MoGeSi (space group Pnma, No. 62), (102) surface, slab: large; r2SCAN; r2SCAN-calculated carbon adsorption energy ΔE_C 1.95 eV; r2SCAN-calculated oxygen adsorption energy ΔE_O -1.10 eV; difference in adsorption energies (C minus O) at the r²SCAN level 3.05 eV
MoSi2 (molybdenum disilicide) (space group Fddd, No. 70), (001) surface, slab: large; r2SCAN; r2SCAN-calculated carbon adsorption energy ΔE_C 1.69 eV; r2SCAN-calculated oxygen adsorption energy ΔE_O -0.87 eV; difference in adsorption energies (C minus O) at the r²SCAN level 2.56 eV
Mg3Co4ZnGe3Sb (space group P4/nmm, No. 129), (001) surface, slab: large; r2SCAN; r2SCAN-calculated carbon adsorption energy ΔE_C 4.67 eV; E_ads of CH3 (r2SCAN) 0.79 eV; r2SCAN adsorption energy of C relative to that of CH3 3.89 eV
Cu2AuBe2 (space group I4/mmm, No. 139), (001) surface; r2SCAN; r2SCAN-calculated carbon adsorption energy ΔE_C 1.96 eV; E_ads of CO (r2SCAN) -1.09 eV; r2SCAN adsorption energy of C relative to that of CO 3.05 eV
HfRu8Si7 (space group P4/mmm, No. 123); r2SCAN (remark: +2.25 eV on another face); r2SCAN-calculated carbon adsorption energy ΔE_C 1.97 eV
SrTiN2 (space group P4/nmm, No. 129), (001) surface; r2SCAN; r2SCAN-calculated carbon adsorption energy ΔE_C 3.16 eV
CaNi4Zn8 (space group I4/mmm, No. 139), (100) surface, slab: large; r2SCAN; r2SCAN-calculated carbon adsorption energy ΔE_C 2.81 eV; r2SCAN-calculated oxygen adsorption energy ΔE_O -1.40 eV; difference in adsorption energies (C minus O) at the r²SCAN level 4.21 eV
ScRu8Si7 (space group Pm-3m, No. 221), (110) surface, slab: large; r2SCAN; r2SCAN-calculated carbon adsorption energy ΔE_C 2.22 eV; r2SCAN-calculated oxygen adsorption energy ΔE_O -0.78 eV; difference in adsorption energies (C minus O) at the r²SCAN level 3.01 eV